Ni(PF3)4 adsorbed on Al-terminated Ni2Al3(10-11) by rev-vdW-DF2 (remark: this method missed its lab check on binding energies) → harmonic ΔG_ads at 200 °C, 10 Pa 0.80 eV, harmonic ΔG_ads at 300 °C, 10 Pa 1.06 eV, harmonic ΔG_ads at 400 °C, 10 Pa 1.32 eV
Al(CH3CH(CH2)CH3)2(dmap) adsorbed on Al-terminated NiAl(100), dmap: 1-dimethylamino-2-propoxide by rev-vdW-DF2 (remark: this method missed its lab check on binding energies) → harmonic ΔG_ads at 200 °C, 10 Pa -1.08 eV, harmonic ΔG_ads at 300 °C, 10 Pa -0.75 eV, harmonic ΔG_ads at 400 °C, 10 Pa -0.43 eV